Calculated properties

- In₆N₃PAs₂ (Cm), N-site C (site 2 of 3), substitution level 1/9: r²SCAN (remark: doubtful) substitution energy E_sub 1.76 eV
- CdZn3S3Te (Cm), N substituting for S (site 3 of 3), 1 in 12: MACE-MPA-0 (machine-learned potential) substitution energy E_sub 2.64 eV
- HfNb₆MoN₈ (Pmm2), Nb-site vanadium (site 3 of 6), substitution level 1/12: r2SCAN+SOC (remark: doubtful: it includes the strain energy of another functional's geometry) substitution energy E_sub 0.43 eV
- high-pressure clinoenstatite (MgSiO₃) (C2/c), Mg-site Ga (site 1 of 2), substitution level 1/12: r²SCAN substitution energy E_sub 5.29 eV
- Mg3Ga2Si3N8 (P-4), Al substituting for Ga (site 1 of 2), 1 in 4: GGA-PBEsol substitution energy E_sub -1.83 eV
- rock salt ZrC (Fm3̄m), Zr-site Mo, substitution level 1/16: HSE06 (remark: doubtful: it includes the strain energy of another functional's geometry) substitution energy E_sub 2.15 eV
- Ga₂NAs (Pm), N-site C (site 3 of 3), substitution level 1/6: SevenNet-0 (machine-learned potential) (remark: doubtful: the reference from which the result counts may be unsound) substitution energy E_sub 1.38 eV
- PdIn (Pm3̄m), Pd-site Mn, substitution level 1/16: r²SCAN substitution energy E_sub 1.38 eV
- Zr3In (P63/mmc), Cd substituting for In (site 2 of 2), 1 in 8: HSE06 (remark: doubtful: it includes the strain energy of another functional's geometry) substitution energy E_sub 0.85 eV
- Ta₂NiAl₃ (R3̄m), Al-site In, substitution level 1/12: PET-OMAD-S (machine-learned potential) substitution energy E_sub 1.52 eV
- ZrSn₃S₅Se₃ (P3m1), S-site N (site 3 of 5), substitution level 1/15: r2SCAN+D3(BJ) substitution energy E_sub 2.09 eV
- RhAuSn₂ (P3̄m1), Rh-site Ru, substitution level 1/9: r2SCAN+rVV10 substitution energy E_sub 1.00 eV
- CuBS₂ (I4̄2d), B-site Ni, substitution level 1/10: TM (remark: doubtful: it includes the strain energy of another functional's geometry) substitution energy E_sub 0.79 eV
- beta-Al2TiO5 (Cmcm), B substituting for Al, 1 in 12: HSE06 substitution energy E_sub 3.04 eV
- SbAs₃Te₆ (P2₁/m), As-site P (site 1 of 3), substitution level 1/12: HSE06+D3(BJ) (remark: doubtful: it includes the strain energy of another functional's geometry) substitution energy E_sub 0.45 eV
- Hf₄Nb₂Al₃C₃ (C2/c), Al-site Zn (site 2 of 2), substitution level 1/6: SCAN+rVV10 (remark: doubtful: it includes the strain energy of another functional's geometry) substitution energy E_sub 0.57 eV
- FeSi₂ (P4/mmm), Fe-site Sb, substitution level 1/8: r²SCAN (remark: doubtful) substitution energy E_sub 6.52 eV
- α-Pt₂Si, Pt-site Sn, substitution level 1/16: MS0 (remark: doubtful) substitution energy E_sub 3.28 eV
- La₂Pd₃AgGe₄ (C222), Ge-site Ga (site 1 of 3), substitution level 1/12: MACE-MPA-0 (machine-learned potential) substitution energy E_sub -0.07 eV
- Ca₃PdAg₂ (P4/mmm), Pd-site Pt, substitution level 1/4: AM05 (remark: doubtful: it includes the strain energy of another functional's geometry) substitution energy E_sub -0.36 eV
- ordered SnS₀.₂₅Se₁.₇₅, Se-site Bi (site 7 of 7) in a sheet, substitution level 1/21: HSE06 (remark: doubtful) substitution energy E_sub 1.95 eV
- Nb₃Se₄ (P6₃/m), Se-site Br (6-fold site), substitution level 1/24: r²SCAN substitution energy E_sub 0.89 eV
- orthorhombic perovskite ZnGeO₃, Zn-site Cu, substitution level 1/8: r2SCAN+rVV10 substitution energy E_sub 2.29 eV
- ZrTi3C2 (P-3m1), N substituting for C (next to 6 Ti), 1 in 12: LDA (remark: doubtful: it includes the strain energy of another functional's geometry) substitution energy E_sub -2.88 eV